DFT results

At the r2SCAN+U level, NiScF5 [C2/c] (at 300 K) shows a frequency below which heat is carried in 100 nm grains (50%) of 93 cm-1 and a frequency below which heat is carried in 100 nm grains (90%) of 319 cm-1.

According to r2SCAN+rVV10 and r2SCAN, the potassium neodymium telluride KNdTe₂ [R-3m, #166] has an electron Frohlich coupling of 1.61, an electron polaron binding of 33 meV, an electron polaron mass of 0.65 m_e, a hole Frohlich coupling of 1.58, a hole polaron binding of 32 meV and a hole polaron mass of 0.67 m_e.

At the HSE06 + spin-orbit coupling level, Ag₂GeTe₂Se [Cmc2₁, #36] shows a undoped Seebeck coefficient (c, 300 K) of -712 μV/K, a undoped Seebeck coefficient (c, 600 K) of -343 μV/K and a undoped Seebeck coefficient (c, 900 K) of -214 μV/K.

According to r²SCAN, MgLaON [Pca2₁, #29] (remark: without LO-TO splitting) has a highest zone-center phonon frequency of 586 cm⁻¹.

According to r2SCAN+rVV10, the iron telluride FeTe [Cmme, #67] has a highest mode slope of 5.2 cm-1/GPa, a highest mode Gruneisen parameter of 0.45, a least Gruneisen parameter of modes from 50 cm-1 of 0.3 and a bulk modulus of 22 GPa.

At the r2SCAN + spin-orbit coupling level, free holes in ZnBaOSe [Cmcm, #63] shows a Seebeck coefficient at 600 K (doping 1e+18 per cm³) of 569 μV/K, a Seebeck coefficient at 600 K (doping 1e+19 per cm³) of 372 μV/K, a Seebeck coefficient at 600 K (doping 1e+20 per cm³) of 188 μV/K and a Seebeck coefficient at 600 K (doping 1e+21 per cm³) of 65 μV/K.

At the r²SCAN level, the lanthanum palladium arsenide LaPd₂As₂ [I4/mmm, #139] shows a rms displacement along one axis at 0 K (La) of 0.037 Å, a rms displacement along one axis at 0 K (Pd) of 0.049 Å and a rms displacement along one axis at 0 K (As) of 0.044 Å.

At the r²SCAN level, the zinc beryllium selenide ZnBeSe₂ [Pna2₁, #33] (at a temperature of 300 K) shows a lattice thermal conductivity (a) of 14 W/(m K), a lattice thermal conductivity (b) of 15 W/(m K) and a lattice thermal conductivity (c) of 17 W/(m K).